## NbMo₂S₅Se in Cm, #8, isolated sheet, 2 layers
N12 results
average DOS within approximately ±0.2 eV of the Fermi level: 0.345 states/eV per atom

## In3SbTe2 in P-3m1
OFR2 results
average DOS within approximately ±0.2 eV of the Fermi level: 0.291 states/eV per atom

## CaZr₄Zn₅(101) surface in P4/mmm, #123, 9.9 Å film
LDA results
average DOS within approximately ±0.2 eV of the Fermi level: 0.975 states/eV per atom

## Sc₃RuAg₂, (110) surface slab, about 9 Å thick (on the ordered crystal's own axes), with Cd for the outermost Ag
HSE06 results
average DOS within approximately ±0.2 eV of the Fermi level: 0.605 states/eV per atom

## Sc₄InGaN₂(112̄0) surface in P6̄m2, #187, 8.0 Å film
BEEF-vdW results
average DOS within approximately ±0.2 eV of the Fermi level: 0.693 states/eV per atom

## Y3Se2 in R-3c, (10-11) surface, 11.3 Å film
rMS-RPBEl results
average DOS within approximately ±0.2 eV of the Fermi level: 0.814 states/eV per atom

## Sc₂ZnN(001) surface in Cmcm, #63, 8.8 Å film
GAM results
average DOS within approximately ±0.2 eV of the Fermi level: 0.847 states/eV per atom

## InVSe₂ in P6̄m2, #187
HSE06 results
average DOS within approximately ±0.2 eV of the Fermi level: 0.412 states/eV per atom
⟨v_F⟩: 4.706 10⁵ m/s

## Sc₃Pt₄In(101̄0) surface in R3̄m, #166, 6.6 Å film
HSE12s results
average DOS within approximately ±0.2 eV of the Fermi level: 0.435 states/eV per atom

## NbW2Mo, (010) film, about 9 Å thick (on the ordered crystal's own axes), with V for the outermost Mo
HSE06 results
average DOS within approximately ±0.2 eV of the Fermi level: 0.565 states/eV per atom

## NbWMn₄(101̄0) surface in P3̄m1, #164, 12.2 Å film
r2SCAN results
remark: doubtful: the cells may be in different spin or electronic states, so their differences needn't come from the stated change
average DOS within approximately ±0.2 eV of the Fermi level: 1.356 states/eV per atom

## Ba₃Rh(110) surface in Cmcm, #63, 12.2 Å film
PBEsol results
average DOS within approximately ±0.2 eV of the Fermi level: 0.993 states/eV per atom

## NiCu₂Al₂ in Cm, #8
HSE06 results
average DOS within approximately ±0.2 eV of the Fermi level: 0.219 states/eV per atom

## RhZnSn(110) surface in F4̄3m, #216, 4.3 Å film
PBEsol results
remark: doubtful
average DOS within approximately ±0.2 eV of the Fermi level: 0.401 states/eV per atom

## TiCo₂Al in Imm2, #44
PBEsol results
average DOS within approximately ±0.2 eV of the Fermi level: 0.639 states/eV per atom
⟨v_F⟩: 2.784 10⁵ m/s
Hill-averaged shear modulus G_H: 46.05 GPa
aggregate Young's modulus Y (VRH): 127.6 GPa
polycrystalline Poisson's ratio ν (Hill average): 0.386
isotropic aggregate V_P: 6.119 km/s

## Ti₃MoRu₂ in P4/mmm, #123
PBEsol results
average DOS within approximately ±0.2 eV of the Fermi level: 0.686 states/eV per atom
Hill-averaged shear modulus G_H: 88.72 GPa
aggregate Young's modulus Y (VRH): 234.2 GPa
C11: 363.6 GPa
C12: 157.6 GPa
C13: 135.9 GPa

## Zr₂In(112̄0) surface in P6₃/mmc, #194, 10.0 Å film
LDA results
average DOS within approximately ±0.2 eV of the Fermi level: 1.287 states/eV per atom

## Sc₂FeCo₃(101̄0) surface in P6₃/mmc, #194, 12.6 Å film
r2SCAN results
average DOS within approximately ±0.2 eV of the Fermi level: 0.772 states/eV per atom
degree of spin polarisation around E_F: -38.55 %
largest on-site spin moment: 2.767 Bohr magnetons

## Pd2ZnIn in Fm-3m, (110) surface, 6.7 Å film
r2SCAN results
average DOS within approximately ±0.2 eV of the Fermi level: 0.394 states/eV per atom

## EuAuAs in P6₃/mmc, #194
PBEsol results
remark: doubtful
average DOS within approximately ±0.2 eV of the Fermi level: 1.135 states/eV per atom

## Co₂PtNi₂, (110) surface slab, about 7 Å thick (on the ordered crystal's own axes), with Pd for the outermost Pt
HSE06 results
remark: doubtful: the cells may be in different spin or electronic states, so their differences needn't come from the stated change
average DOS within approximately ±0.2 eV of the Fermi level: 0.194 states/eV per atom
degree of spin polarisation around E_F: 3.03 %
largest on-site spin moment: 2.256 Bohr magnetons

## V2TaNbO8 in Immm, (010) surface, 9.8 Å film
SCAN+rVV10 results
average DOS within approximately ±0.2 eV of the Fermi level: 0.255 states/eV per atom
degree of spin polarisation around E_F: 98.42 %
largest on-site spin moment: 2.244 Bohr magnetons

## Ag₆Cu(112̄0) surface in R3̄, #148, 11.2 Å film
PBEsol results
average DOS within approximately ±0.2 eV of the Fermi level: 0.306 states/eV per atom

## Ag₃Zn₃In(0001) surface in P6₃/m, #176, 4.6 Å film
PBEsol results
remark: doubtful
average DOS within approximately ±0.2 eV of the Fermi level: 0.530 states/eV per atom

## NbMo in P4/nmm, #129
r2SCAN+SOC results
average DOS within approximately ±0.2 eV of the Fermi level: 0.603 states/eV per atom

## Sr₂PdAuIn₄(010) surface in Amm2, #38, 6.8 Å film
rev-vdW-DF2 results
average DOS within approximately ±0.2 eV of the Fermi level: 0.656 states/eV per atom

## ThZn4 in I4/mmm, (100) surface, 8.4 Å film
r2SCAN+SOC results
average DOS within approximately ±0.2 eV of the Fermi level: 0.759 states/eV per atom

## Sc₄GeS₃ in I4/mmm, #139
OFR2 results
average DOS within approximately ±0.2 eV of the Fermi level: 0.384 states/eV per atom

## Ti₃In₂Se₆(010) surface in C2/m, #12, 5.3 Å film
GAM results
average DOS within approximately ±0.2 eV of the Fermi level: 0.602 states/eV per atom

## In₃Sn in I4/mmm, #139
HSE06 results
average DOS within approximately ±0.2 eV of the Fermi level: 0.395 states/eV per atom
⟨v_F⟩: 14.80 10⁵ m/s

## MgZrPdCu(110) surface in F4̄3m, #216, 11.3 Å film
r2SCAN+SOC results
remark: doubtful
average DOS within approximately ±0.2 eV of the Fermi level: 0.720 states/eV per atom

## Ti5Fe4Ga in P4/mmm
r2SCAN+rVV10 results
average DOS within approximately ±0.2 eV of the Fermi level: 0.447 states/eV per atom